{"formula": "V₅B₂C", "sg": "I4/mcm, no. 140", "xc": "DFT (r2SCAN)", "electronic DOS in a window of about ±0.4 eV centered on the Fermi energy [states/eV per atom]": 0.449}